Simulation summary

## non-crystalline InGaZnO₄ formed by cooling at 270 kelvin per picosecond, O atom (bonded to 1 In and 2 Ga; 2.85 Å from the defect) at an O vacancy (charge 0; the missing O was bonded to 1 In and 2 Ga; nearest metals Ga at 1.4 Å, Ga at 1.5 Å, In at 2.3 Å, In at 3.3 Å and In at 3.7 Å)
r²SCAN results
remark: not checked against measurements; a learned potential made the glass; includes a lasting rearrangement of the glass; with the core hole its sign may differ
initial-state contribution to the O 1s binding energy shift from the average over O atoms in the defect-free film: 0.14 eV
initial-state O 1s core-level binding energy shift relative to the same atom in the defect-free structure: -0.01 eV